Q: What does r2SCAN-L give for a neutral vacancy on the O sublattice (next to 1 Zn) in monoclinic Zn₂CaNa₂O₄ in C2/m (27-atom cell, from the pure elements) (remark: doubtful: it includes the strain energy of another functional's geometry)?
A: The formation energy is 4.43 eV.

Task: estimate the HSE06 result for a neutral Ti vacancy in TiRu4Al3 in I4/mmm (32-atom cell, from the pure elements) (remark: doubtful: it includes the strain energy of another functional's geometry).
Answer: formation energy 6.45 eV